{"compound": "bare 4H-polytype SiC(11-20)", "system": "C atom (bonded to H and 2 C; one of 2 alike) of intact adsorbed aniline, 0.93 nm⁻² coverage", "method": "HSE06 ΔSCF on r2SCAN+rVV10 geometries", "remark": "not checked against measurements", "core-level C 1s binding-energy shift relative to C bonded to H and 2 C in gaseous aniline, a mean over 2 such atoms [eV]": -0.26}
{"compound": "reaction 2 MoI4(g) + (CH3)2NNH2(g) → Mo2N(s) + CH3NCH2(g) + 3/2 H2(g) + 4 I2(g)", "method": "rev-vdW-DF2", "remark": "this method missed its lab check, putting depositions too far uphill", "ΔE_elec of reaction [eV]": 1.37, "ΔG_rxn (200 °C, each gas at 1 bar) [eV]": -0.99, "ΔG_rxn (300 °C, each gas at 1 bar) [eV]": -1.38, "ΔG_rxn (400 °C, each gas at 1 bar) [eV]": -1.77}
{"compound": "(101)-oriented alpha-cristobalite SiO2 with a silanol number of 4.9 OH/nm2 (all single silanols)", "system": "reaction Zn-O-H* + ZnEt2 → Zn-O-ZnEt* + C2H6 (next cycle's ligand exchange; following O-H* + ZnMe2 → O-ZnMe* + CH4 and then O-ZnMe* + H2O → O-Zn(OH)* + CH4; the grafted Zn is bonded to one O and one OH of the surface), simulation box cross-sectional area: 1.63 nm2", "method": "HSE06-D3(BJ)//r2SCAN+rVV10 with a ωB97M-V cluster correction", "remark": "r2SCAN+rVV10 missed its lab check on barriers; a barrierless path may exist; the reference surface relaxed to a lower form", "activation energy from the adsorbed state [eV]": 1.31, "E_TS relative to the separated reactants [eV]": 0.62, "reverse barrier from the adsorbed products [eV]": 1.72, "overall barrier height including desorption, max(E_j − E_i) over all states i and later states j [eV]": 1.31}
{"compound": "unmodified niobium (110)", "system": "ordered monolayer of the amine C4H11N (R-NH2 → RNH2*, R = butyl), coverage 3.72 molecules nm⁻², 2 per surface cell", "method": "r2SCAN+rVV10 on rev-vdW-DF2 geometries", "remark": "this kind of calculation missed its lab check; such changes were mostly too negative", "work function change upon coating [eV]": -2.50}
{"compound": "monoclinic ZrO2(-111), initially bare, with O replaced by 2 F at 0.8 per nm²", "system": "recoil ejection of ZrF from the surface, one trajectory at a recoil energy of 21.11 eV, collective outward-normal kick to ZrF including bridging ligands, 5 Zr-O, 1 Zr-F and 1 F-Zr surface bonds, Zr 1.15 Å below the highest atom, 1.33 nm² cell, 0 K, departing species defined as the kicked atoms and any ligands hanging on them, excluding any that split off", "method": "r2SCAN molecular dynamics", "remark": "may be off, as the trajectory didn't conserve energy well", "rise of the departing fragment at 8.81 fs [Å]": 0.53, "rise of the departing fragment at 18.42 fs [Å]": 1.06, "rise of the departing fragment at 29.01 fs [Å]": 1.58, "rise of the departing fragment at 39.51 fs [Å]": 2.02, "rise of the departing fragment at 55.5 fs [Å]": 2.54, "rise of the departing fragment at 75.87 fs [Å]": 3.00}
{"compound": "Hf0.5Zr0.5O2:(Mg,Ta) in the polar Pca2₁ phase, on 3.12% and 6.25% of cation sites respectively", "system": "stress-free, one SQS (Zr15Hf14Ta2MgO64), homogeneous switching, polar layers become spacers and spacers become polar", "method": "DFT-PBEsol", "remark": "not checked against measurements; another path to the same state is lower", "activation barrier for ferroelectric switching [meV per formula unit]": 86.0}
{"compound": "diamond cubic elemental silicon", "space_group": "Fd-3m", "system": "sulfur–platinum complex (S_Si–Pt_Si), charge -2, C1 symmetry, local vibrational mode: the highest of 2, an asymmetric Si-S-Si stretch", "method": "RPBE at r2SCAN's lattice", "harmonic wavenumber for a supercell of 64 lattice sites with single-k-point sampling [cm⁻¹]": 570}
{"compound": "exit-channel complex of the gas-phase IrCl3 + SiH2Cl2 → IrHCl2 + SiHCl3 ligand exchange", "system": "S = 1", "method": "r2SCAN-D4//ωB97X-D3(BJ)", "remark": "not checked against measurements; strong spin-orbit coupling is left out", "ΔH(298 K) relative to separated reactants [kJ mol⁻¹]": -119.9}
{"compound": "amorphous ternary oxide containing indium and zinc in a mole ratio of 5 to 1", "system": "In atom (with a share of the trapped electrons; neighbours O at 2.13, 2.19 and 2.36 Å; nearest metal Zn at 2.66 Å; 3.1 Å from the defect) at interstitial H (charge -1; as a hydroxyl; nearest metals Zn at 2.3 Å, Zn at 2.6 Å, In at 2.7 Å, In at 2.7 Å and In at 3.0 Å)", "method": "r2SCAN ΔSCF", "remark": "not checked against measurements; a learned potential made the glass; it may ionize in a larger cell; metals trap two of the electrons, and in HSE06 such forms are almost never as stable as charge +1; includes a lasting rearrangement of the glass; without the cell's charged background, about 0.2 eV higher per unit of positive charge", "In 3d core-level shift (CLS) from the mean In binding energy in the pristine film [eV]": -0.25}
{"compound": "β-gallia", "system": "tin–beryllium complex (Sn_Ga–Be_Ga), Ga site (4 × O, 1.84–1.87 Å) + Ga site (6 × O, 1.94–2.08 Å), q = 0", "method": "DFT (r2SCAN)", "remark": "such values missed their lab check, which had only other elements", "initial-state Ga 2p core-level shift (CLS) in binding energy vs. pristine bulk, mean over 2 atoms 2.9 Å from the defect centre [eV]": 0.06, "initial-state Ga 2p core-level shift (CLS) in binding energy vs. pristine bulk, mean over 2 atoms 3.3 Å from the defect centre [eV]": -0.15, "initial-state Ga 2p core-level binding energy shift relative to the pristine crystal for an atom 3.6 Å from the defect center [eV]": 0.18}
{"compound": "amorphous In-Ga-Zn oxide (In:Ga:Zn = 1:4:1)", "system": "O atom (bonded to 2 In, 1 Ga and 1 Zn at 1.93 to 2.36 Å), defect-free, quenched sample 3", "method": "HSE06 on r2SCAN geometries", "remark": "such values missed their lab check; a learned potential made the glass", "oxygen-17 quadrupolar coupling C_Q [MHz]": 4.15}
{"compound": "amorphous phase of In-Ga-Zn-O with 3:1:2 cation stoichiometry", "system": "O atom (of a hydroxyl; neighbours Zn at 1.99 Å (which has 4 O), In at 2.16 Å (6 O), Ga at 2.30 Å (5 O); H at 0.973 Å; 0.97 Å from the defect) at interstitial H (charge +1; as a hydroxyl; nearest metals Zn at 2.5 Å, In at 2.7 Å, Ga at 2.8 Å, Ga at 3.0 Å and In at 3.1 Å), broadening = 1 eV, energy calibrated to expt. ZnO peak", "method": "r2SCAN with half a core hole", "remark": "not checked against measurements; a learned potential made the glass; the structure isn't a minimum in HSE06", "O K-edge XANES peak cross-section (only peak) [Mb]": 1.37}
{"compound": "ZrSiO4", "space_group": "I41/amd", "system": "interstitial Ni", "method": "hybrid DFT (HSE06)", "remark": "a lower state may be missing; less sure for a partly filled d or f shell; the host's gap may be too narrow; this method missed its lab check", "E(3+/2+) - E_VBM [eV]": 0.31, "E_CBM - E(3+/2+) [eV]": 6.15, "E(2+/+) - E_VBM [eV]": 3.42, "E_CBM - E(2+/+) [eV]": 3.04, "E(+/0) - E_VBM [eV]": 5.07, "E_CBM - E(+/0) [eV]": 1.39}
{"compound": "NH2O⁻-induced splitting of Si(GeH3)3-GeH3 (SiGe model cluster) at its Si–Ge bond under aqueous conditions", "system": "associative pathway, 3 additional explicit waters, etchant concentration 1 mol/L", "method": "LC-ωPBE-D3(BJ)/SMD//B3LYP-D4", "remark": "this method missed its lab check; no saddle was found, so a constrained structure stands in for it", "Gibbs energy at 25 °C of the second transition state, where the silicon–germanium bond breaks, referenced to infinitely separated reactants [kJ mol⁻¹]": 53.9}
{"compound": "bixbyite yttrium(III) oxide", "system": "vacancy–fluorine complex (Va_Y–F_O), charge state -1, total spin 1/2, Y site with CN = 6 (avg. Y–O 2.28 Å), point group ≈ C1", "method": "hybrid DFT (HSE06)", "remark": "this charge is never the stable one", "total net spin on fluorine atoms [electrons]": 0.00, "total net spin on oxygen atoms [electrons]": 1.02, "total net spin on yttrium atoms [electrons]": -0.02}
{"compound": "alpha-aluminium oxide", "system": "nitrogen incorporated on the oxygen sublattice (N_O), net magnetization 0 μB (q = +1), 1 μB (q = 0)", "method": "DFT (r2SCAN)", "remark": "the spin is unsure; a lower electronic state was found; such values missed their lab check", "lattice relaxation energy in charge state +1, starting from the relaxed structure of charge state 0 [eV]": 1.14, "lattice relaxation energy in charge state 0, starting from the relaxed structure of charge state +1 [eV]": 4.54}
{"compound": "InAl3P4", "space_group": "P-43m", "system": "Ca on Al's site, an ordered alloy", "method": "r2SCAN with HSE06 band edges + a polaron self-interaction correction", "remark": "not converged with the cell's size; may be too deep; the host's gap may be too narrow; this method missed its lab check", "E(0/-) - E_VBM [eV]": 0.53, "E_CBM - E(0/-) [eV]": 1.87}
{"compound": "amorphous InGaZnO4 (cooled at 270 K/ps)", "system": "O atom (of a hydroxyl; neighbours In at 2.15 Å (which has 5 O), Zn at 2.30 Å (5 O), In at 2.42 Å (5 O); H at 0.974 Å; 0.97 Å from the defect) at interstitial H (charge +1; as a hydroxyl; nearest metals Zn at 2.6 Å, In at 2.6 Å, In at 2.7 Å, Zn at 2.9 Å and Ga at 3.2 Å)", "method": "r2SCAN ΔSCF", "remark": "a learned potential made the glass; includes a lasting rearrangement of the glass; without the cell's charged background, about 0.2 eV higher per unit of positive charge", "O 1s core-level shift (CLS) from the mean O binding energy in the pristine film [eV]": 1.17}
{"compound": "free-standing (001) slab of polar orthorhombic (Pca21) Hf0.5Zr0.5O2 with 6 cation layers", "system": "polar axis c, Hf and Zr in alternate planes, with 1 × (O replaced by NH) on each face per 26 Å² cell, faces named by its polarization as cut", "method": "PBEsol on r2SCAN+rVV10 geometries", "remark": "not checked against measurements; the film left that phase as it relaxed, and what it became depends on the search; rough, as the bare film leaves this phase", "ΔE per O → NH substitution vs. the bare slab (NH3 in, H2O out, negative if favorable) [eV]": 1.084}
{"compound": "wurtzite aluminium nitride", "system": "vacancy–carbon complex (Va_N–C_N), defect charge +2, Cs point symmetry", "method": "HSE06 at r2SCAN's lattice", "mean C–Al distance (defect C to 2 Al neighbours) [Å]": 1.874}
{"compound": "Ru2Al3", "space_group": "I4/mmm", "system": "Hf migration by the vacancy mechanism, on Al's site, paired with a vacancy of Al, rich limits set by the pure elements or spontaneous vacancies, ignoring other compounds", "method": "RPBE on r2SCAN geometries", "remark": "the same calculation in r2SCAN missed its lab check; a lower, disordered structure isn't counted; an upper bound; diffusion in real samples may be far faster", "E_a for diffusion, equilibrium c_v, Ru-rich [eV]": 3.06, "E_a for diffusion, equilibrium c_v, Al-rich [eV]": 4.18}
{"compound": "clean Ge(100)-p(2×2) buckled-dimer surface after addition of 1.6 O atoms per nm²", "system": "recoil ejection of GeO from the surface, kick along the outward normal to the entire GeO group with the ligands it shares with neighbours, 3 Ge–Ge, 1 Ge–O and 1 O–Ge surface bonds, Ge 0.82 Å beneath the top atom, cell area 1.28 nm², 0 K", "method": "DFT (r2SCAN)", "remark": "this method missed its lab check on differences between elements' cohesive energies", "rigid separation energy of neutral GeO from the surface (no atoms relaxed) [eV]": 5.37}
{"compound": "aqueous conversion of [Y(NO3)(OH)(H2O)5]⁺ (distorted dodecahedral, singlet, ligand bound by 2 O) to [Y(NO3)(OH)(H2O)4]⁺ (pentagonal bipyramidal, singlet, ligand bound by 2 O)", "system": "balanced by liquid water; ligand, in any protonation state: nitrate", "method": "r2SCAN-D4/SMD//B3LYP-D4 with no outer waters", "remark": "not checked against measurements", "standard ΔG at 25 °C [kJ mol⁻¹]": 4.8}
{"compound": "tantalum mononitride", "space_group": "P-62m", "system": "interstitial carbon (C_i), most stable site, C taken from diamond", "method": "PBEsol on rescaled r2SCAN geometries", "remark": "not checked against measurements; the lowest interstitial has a host atom off its site, which may take a high barrier to reach; in the undisturbed crystal it would dissolve less, bind to vacancies much more strongly and perhaps move faster", "dissolution energy neglecting zero-point vibrations [eV]": 2.06}
{"compound": "polar orthorhombic (Pca21) ZrO2 with Ce on 12.5% of the cation sites", "system": "film orientation (001), -2% biaxial strain, Zr28Ce4O64 simulation cell, one quasi-random structure", "method": "r2SCAN+rVV10", "average Bader charge per O atom [e]": -1.32}
{"compound": "Mo (bcc) sigma-5 (210)[001] symmetric tilt boundary containing Li", "system": "one impurity atom per 0.89 nm²", "method": "DFT-PBEsol", "remark": "only its sign in r2SCAN was checked against measurements", "solute-induced change in the work of separation per solute atom in the Rice-Wang model, lowest-energy site on either fracture surface (negative = embrittling) [eV]": -2.00}
{"compound": "W(110) (clean surface)", "system": "C atom (in C4H9S; bonded to 2 H and 2 C; one of 2 alike) of reacted BuSH (split into C4H9S (on W) and H (on W)), 0.88 nm⁻² coverage", "method": "PBEsol ΔSCF on r2SCAN+rVV10 geometries", "remark": "not checked against measurements; other products may be lower", "core-level C 1s binding-energy shift (relative to C bonded to 2 H and 2 C in gaseous BuSH, the higher in binding energy of 2 such, after adding the adsorbate-free surface's work function) [eV]": -1.04}
{"compound": "Cl-covered Ru(10-10) (6.5 Cl atoms per nm² on the terrace)", "system": "etch step *RuO2 + *Cl → RuO2Cl(g) (the Ru is an adatom, and takes Cl from the terrace), periodic surface cell, 0.92 nm² in area", "method": "r2SCAN+rVV10", "remark": "r2SCAN+rVV10's magnetism here may be an artefact", "Bader atomic charge of the reacting chlorine atom in the transition-state structure [e]": -0.51}
{"compound": "a Si vacancy near the interface of SiO2 on Si(001) (model 3)", "system": "7.6 Å into the Si from interface 1, at a site bonded to 4 Si, Fermi level at the VBM of Si, against Si", "method": "DFT (r2SCAN)", "remark": "one site in one model; not checked against measurements", "E_form(q = +2) [eV]": 4.20, "E_form(q = +1) [eV]": 3.83, "E_form(q = 0) [eV]": 3.89, "E_form(q = -1) [eV]": 4.30, "E_form(q = -2) [eV]": 5.04}
{"compound": "monoclinic HfO2", "space_group": "P21/c", "system": "Sr on Hf's site next to Ta on Hf's site, charge 0, spin 1/2, about C1 symmetry, nucleus: Sr with 7 O at 2.32 to 2.47 Å, part of the defect, 2.37 Å from the atom with the most spin", "method": "r2SCAN on HSE06 geometries", "remark": "the isotropic part lacks core polarization", "isotropic ⁸⁷Sr hyperfine coupling constant [MHz]": -21.7, "axial part (A∥ − A_iso)/2 of the ⁸⁷Sr hyperfine interaction [MHz]": -5.70}
{"compound": "rutile germanium oxide", "system": "interstitial aluminum (Al_i), defects of charge +3 at 1 × 10²⁰ cm⁻³, no scattering by free electrons or holes", "method": "HSE06 (partly with r2SCAN force constants) + T-matrix and Boltzmann transport", "remark": "the same calculation in r2SCAN missed its lab check on dopants that give free carriers; the defect's scattering is probably a little low", "phonon thermal conductivity normal to the c-axis at 300 K [W/(m·K)]": 24.6, "lattice thermal conductivity along the c axis at 300 K [W/(m·K)]": 46.1}
{"compound": "amorphous ternary oxide containing indium and zinc in a mole ratio of 1 to 5", "system": "O atom (bonded to 4 Zn; 3.98 Å from the defect) at interstitial H (charge -1; as H on metal; nearest metals Zn at 1.7 Å, Zn at 1.8 Å, Zn at 2.2 Å, Zn at 2.7 Å and Zn at 2.7 Å)", "method": "DFT (r2SCAN)", "remark": "such values missed their lab check; a learned potential made the glass; usually not the lowest form at this charge", "oxygen-17 quadrupolar coupling C_Q [MHz]": -2.05, "asymmetry parameter η of the electric field gradient tensor": 0.38}